DFT results

crystal & space group & case & method & remark & average relaxation-induced bond strain with respect to the ideal as-cut geometry [%] & maximum transverse internuclear separation d_max in the wire [angstrom] \\
\hline
OsAl & Pm-3m, no. 221 & isolated [110] nanowire with a diameter of 0.45 nm, made, modeled as a periodic Al3Os2 cell of 5 atoms & r2SCAN meta-GGA & partly reconstructed from the ideal cut; magnetic here, unlike the bulk, perhaps spuriously & 3.5 & 3.5 \\
Al3Ti & I4/mmm & free-standing 1.58 nm diameter [100] nanowire, D022 structure, 48 atoms per repeat, as Al36Ti12 & r2SCAN meta-GGA & magnetic here, unlike the bulk, perhaps spuriously & -0.8 & 14.7 \\
TiSi2 & Cmcm, no. 63 & isolated [001] nanowire with a diameter of 0.95 nm, made, modeled as a periodic Ti6Si12 cell of 18 atoms & r2SCAN meta-GGA & magnetic here, unlike the bulk, perhaps spuriously & -0.4 & 8.1 \\
Cu3Al & Pmmn, no. 59 & isolated [100] nanowire with a diameter of 0.94 nm, made, 24-atom periodic unit of composition Al6Cu18, a shorter than b & r2SCAN meta-GGA & - & -1.2 & 7.8 \\
RhSi & P213, no. 198 & isolated [111] nanowire with a diameter of 1.3 nm, made, modeled as a periodic Rh42Si42 cell of 84 atoms & r2SCAN meta-GGA & partly reconstructed from the ideal cut & -0.7 & 12.5 \\
Ni2Si & Pnma, no. 62 & isolated [010] nanowire with a diameter of 1.05 nm, made, modeled as a periodic Ni20Si10 cell of 30 atoms & r2SCAN meta-GGA & magnetic here, unlike the bulk, perhaps spuriously & -1.4 & 9.9 \\